Simulation summary

formula  system  method  remark  isotropic hf interaction constant a of ⁶⁹Ga [MHz]  dipolar hyperfine coupling T(⁶⁹Ga) (A∥ = A_iso + 2T) [MHz]
hexagonal GaN  interstitial Ti, charge +2, spin 1, about C3v symmetry, nucleus: Ga with 4 N at 1.93 to 2.00 Å, 3.94 Å from the atom with the most spin, mean of 3 alike  HSE06  the isotropic part lacks core polarization  -2.18  -0.26